DFT results

LAK on r²SCAN geometries run on amorphous InGaZnO4 cooled from the melt at 3 K/ps, Ga atom (bonded to 4 O; 3.33 Å from the defect) at an O vacancy holding two H (charge +2; as one H on metal and a hydroxyl; the missing O was bonded to 2 In and 1 Ga; nearest metals Ga at 1.9 Å, In at 2.0 Å, In at 2.3 Å, Ga at 3.3 Å and Zn at 3.6 Å) (remark: such values missed their lab check; a learned potential made the glass) finished: quadrupole interaction constant C_Q of the ⁷¹Ga nucleus = -13.6 MHz